DFT results

AgCu₄CoSn₂ in Pmm2, (010)-plane biaxial strain: +2% / SevenNet-l3i5 (machine-learned potential) / strain energy E_s 4.646 meV/atom / average in-plane stress (tensile positive) 2.498 GPa
Cs₆O₂ClBr in Cmmm / CAM-B3LYP / computed band gap 4.67 eV
SnPtS4 in P2/m / SCAN / electron effective mass m* 0.54 m_e
Fe₂CrCSn in P4/mmm / PBEsol / polycrystalline longitudinal sound velocity 6.328 km/s / v_t (polycrystal) 3.597 km/s / elastic Debye temperature θ_D 529.2 K
Na2ZnSiSe4 in I-42m, on the lattice of Na2CdSiSe4 / r²SCAN / E_onset (α = 10 μm⁻¹) 2.970 eV / 589 nm reflectivity 18.23 % / index of refraction n for 589 nm light 2.486 / extinction coefficient at 589 nm 0.092 / index of refraction n for 193 nm light 2.199 / extinction coefficient at 193 nm 1.284
NaYIn₂I₆ in R3 / PET-OMat-S (machine-learned potential) / C44 5.16 GPa / Poisson's ratio from the Hill-averaged bulk and shear moduli 0.328 / polycrystalline longitudinal sound velocity 2.048 km/s / v_t (polycrystal) 1.035 km/s / elastic Debye temperature θ_D 97.38 K
CsKGe₂Sb₂ in P3m1 / PBEsol / extinction coefficient at 193 nm 1.808
SrGa2P2 in P63/mmc / PET-OMAD-S+D3(BJ) (machine-learned potential) / lowest zone-center optical phonon frequency (negative if imaginary) 54.40 1/cm